Calculated properties

r2SCAN predicts that tetragonal P2S8Zn3(110) (I-4m2) has a valence band maximum below the vacuum level of 6.08 eV.
r2SCAN gives trigonal LaLi3P2(0001) (P-3m1) a valence band maximum below the vacuum level of 3.34 eV.
r2SCAN gives scheelite O4SrW(001) (I4_1/a) a valence band maximum below the vacuum level of 7.51 eV.
r²SCAN+rVV10 predicts that cubic O6P4(310) (I-43m) has a valence band maximum below the vacuum level of 6.76 eV.
r2SCAN gives monoclinic Li4O8Zr3(12-3) (P2/c) a valence band maximum below the vacuum level of 5.83 eV.
r²SCAN+rVV10 predicts that monoclinic GeC6As2H18Cl4(100) (P2_1/c) has a valence band maximum below the vacuum level of 6.34 eV.
r2SCAN gives cubic Ba2HfO6Ti(100) (Fm-3m) a valence band maximum below the vacuum level of 4.02 eV.
r2SCAN predicts that tetragonal AlGaSe4Sr(100) (P4/nbm) has a valence band maximum below the vacuum level of 6.35 eV.
r2SCAN predicts that the (010) surface of MgIrO4 (P2/c) has a valence band maximum below the vacuum level of 5.73 eV.
r2SCAN gives the (01-12) surface of ZnSnF6 (R-3) a valence band maximum below the vacuum level of 10.29 eV.
r2SCAN predicts that tetragonal Be2CaN2(001) (I4/mcm) has a valence band maximum below the vacuum level of 2.01 eV.
r²SCAN+rVV10 gives the (11-20) surface of CdInSbTe (R3m) a valence band maximum below the vacuum level of 5.08 eV.
r2SCAN predicts that the (110) surface of ZnSO4 (F-43m) has a valence band maximum below the vacuum level of 8.31 eV.
r2SCAN gives the (110) surface of Ca2InPN4 (Pmn21) a valence band maximum below the vacuum level of 2.81 eV.
r2SCAN predicts that monoclinic Cd7Hg8O16Sn(120) (C2/m) has a valence band maximum below the vacuum level of 4.73 eV.
r2SCAN predicts that glaserite-type O8Rb3V2Y(0001) has a valence band maximum below the vacuum level of 5.97 eV.
r2SCAN gives cubic BiMg2O4(311) (Fd-3m) a valence band maximum below the vacuum level of 4.74 eV.
r²SCAN+U+rVV10 predicts that the (130) surface of CaFe2O4 (Cmcm) has a valence band maximum below the vacuum level of 4.81 eV.
r2SCAN gives rhombohedral ordered ZnSe0.8S0.2(11-20) (R3m) a valence band maximum below the vacuum level of 6.02 eV.
r²SCAN+U+rVV10 predicts that the (20-1) surface of Cs4Cu3F10 (C2/m) has a valence band maximum below the vacuum level of 5.14 eV.
r2SCAN gives the (0001) surface of CsPrO2 (P63/mmc) (remark: 4f levels left out) a valence band maximum below the vacuum level of 2.24 eV.
r²SCAN+U predicts that the (110) surface of inverse spinel NiFe2O4 (Imma) has a valence band maximum below the vacuum level of 5.60 eV.
r2SCAN predicts that tetragonal CsNaS(001) (P4/nmm) has a valence band maximum below the vacuum level of 2.61 eV.
r²SCAN+rVV10 predicts that the (0001) surface of AlSe (P63/mmc) has a valence band maximum below the vacuum level of 5.81 eV.
r2SCAN gives trigonal HfO6ScTa(10-10) (P321) a valence band maximum below the vacuum level of 7.58 eV.
r²SCAN+rVV10 predicts that rhombohedral ordered Mg0.8Hg0.2S(11-20) (R3m) has a valence band maximum below the vacuum level of 6.03 eV.
r²SCAN+rVV10 gives orthorhombic HfO3Sn(100) (Amm2) a valence band maximum below the vacuum level of 5.99 eV.
r²SCAN+U predicts that cubic F6FeKRb2(100) (Fm-3m) has a valence band maximum below the vacuum level of 5.63 eV.
r²SCAN+rVV10 predicts that rhombohedral CdHgSSe(11-20) (R3m) has a valence band maximum below the vacuum level of 5.77 eV.
r2SCAN gives the (001) surface of Te2O5 (P21) a valence band maximum below the vacuum level of 7.42 eV.
r²SCAN+rVV10 predicts that monoclinic Br2ClGd(001) (C2/m) has a valence band maximum below the vacuum level of 7.88 eV.
r2SCAN gives orthorhombic Li2MgS4Sn(010) (Pmn2_1) a valence band maximum below the vacuum level of 6.40 eV.